First-principles data

With PBEsol ΔSCF on r2SCAN+rVV10 geometries, we obtain for a Si atom (in C3H9Si; bonded to 3 C, and to Au of the surface) of the adsorbed product of the step SiMe3(NMe2) → SiMe3* + NMe2* on adsorbate-free Au (111) facet (coverage 0.86 per nm²) (remark: its lab check passed, but had no case like this; the real surface's full reconstruction is left out; the product may have lower forms) a core-level Si 2p3/2 binding energy (from the Fermi level, calibrated to one measured line) of 99.45 eV.

Calculations on scandium diffusing by the vacancy mechanism in zirconium diboride (ZrB$_{2}$) (P6/mmm) (on Zr's site, paired with a vacancy of Zr) with r2SCAN meta-GGA yield a Bader charge of Sc (in the lowest state) of 1.57 e, a magnetic moment of Sc (in the lowest state) of 0 μB, a relaxation volume (in the lowest state) of -4.4 Å³, a shortest Sc-B distance (in the lowest state) of 2.53 Å and a shortest Sc-Zr distance (in the lowest state) of 3.16 Å.

With r2SCAN+rVV10, we obtain for a Cl atom (bonded to Al, and to Si of the surface) of intact adsorbed AlCl3 on Si$_{0.5}$Ge$_{0.5}$(100)-p(2×2) (clean, asymmetric-dimer model) (coverage 0.82 per nm²) (remark: one random arrangement of the alloy) a bond length Cl-Al of 2.36 Å, a bond length Cl-Si (to the surface) of 2.27 Å and a height above the adsorbate-free surface's top heavy atom of 1.4 Å.

Calculations on the copper-silicon pair (Cu$_{\mathrm{i}}$–Si$_{\mathrm{Hf}}$) in m-hafnia (charge 0, spin 1/2, about C1 symmetry, nucleus: O with 1 Cu at 2.08 Å and 3 Hf at 2.11 to 2.17 Å, 2.08 Å from the atom with the most spin) with r2SCAN on HSE06 geometries (remark: the sign means little, as η is near 1) yield a quadrupole coupling eQVzz/h of ¹⁷O of -2.01 MHz.

Calculations on Sr on Hf's site next to Ti on Hf's site in HfZrO4 (Pc) (polar orthorhombic phase, Hf and Zr in alternate (001) planes, charge -1, spin 1/2, about C1 symmetry, nucleus: Zr with 7 O at 2.02 to 2.30 Å, 3.97 Å from the atom with the most spin) with HSE06 hybrid DFT (remark: this charge is never the stable one; the isotropic part is numerically unsure by about 3 MHz; the isotropic part lacks core polarization) yield a principal ⁹¹Zr hyperfine value (smallest in size) of -13.4 MHz, a principal ⁹¹Zr hyperfine value (middle in size) of -13.7 MHz and a principal ⁹¹Zr hyperfine value (largest in size) of -29.4 MHz.

Calculations on rhombohedral (R3m) InGaZnO$_{4}$ in which 4% of the Zn is replaced by Hf ([Hf] = 4.9×10²⁰ cm⁻³) (crystal with Ga and Zn in separate layers, periodic array of neutral dopants, at the undoped r2SCAN lattice, no spin-orbit coupling) with LAK on r2SCAN geometries (remark: the same calculation in HSE06 missed its lab check) yield an optical effective mass along c (undoped host with as many electrons in rigid bands) of 0.426 m_e and an optical effective mass perpendicular to c (undoped host with as many electrons in rigid bands) of 0.412 m_e.

With HISS, we obtain for Sc on Hf's site near the interface of monoclinic HfO2(001) on amorphous SiO2 (1.1 Å into the monoclinic HfO2 from interface 2, at a site bonded to 7 O) (remark: one site in one model; involves a charge at which the stack's own anions bond to each other; the same calculation in HSE06 missed its lab check) an effective correlation energy U (charge 0) of -0.16 eV.

Calculations on an O vacancy in amorphous In-Nb oxide (In:Nb = 5:1) (mean over sites) with HISS + transition-state theory with r2SCAN prefactors (remark: a learned potential made the glass; not checked against measurements; only 5 of 12 sites gave a value; in r2SCAN it would probably ionise first at most sites; a larger cell would probably lower r2SCAN's barrier at most sites) yield a log10 of the lowest-barrier hop's rate per second (charge 0, the vacancy moves, at 100 °C) of -12.3, a log10 of the lowest-barrier hop's rate per second (charge 0, the vacancy moves, at 250 °C) of -4.9 and a log10 of the lowest-barrier hop's rate per second (charge 0, the vacancy moves, at 400 °C) of -0.8.